Calculated properties

DFT-r2SCAN gives a neutral In vacancy in InAl4P4As (R3m) (40-atom cell) (remark: doubtful: the moment doesn't fit the electron count, so bands are partly filled on this k-mesh) a net spin magnetization integrated over the cell of 1.173 Bohr magnetons and a highest spin magnetic moment among all atomic sites of 0.447 Bohr magnetons.
rVV10 predicts that a platinum substitutional on germanium in orthorhombic CuGeO$_{3}$ (1 in 8) (remark: not the ground state) has a net spin magnetization integrated over the cell of 4 Bohr magnetons and a highest spin magnetic moment among all atomic sites of 0.607 Bohr magnetons.
DFT-PBEsol gives a bismuth substitutional on cadmium in CdCrF$_{6}$ (R$\bar{3}$, No. 148) (1 in 4) a net spin magnetization integrated over the cell of 9 Bohr magnetons and a highest spin magnetic moment among all atomic sites of 1.908 Bohr magnetons.
DFT-r2SCAN predicts that a phosphorus substitutional on sulfur (2-fold site) in PdGeS$_{2}$Se (C2/m, No. 12) (1 in 12) has a net spin magnetization integrated over the cell of 1 Bohr magnetons and a highest spin magnetic moment among all atomic sites of 0.453 Bohr magnetons.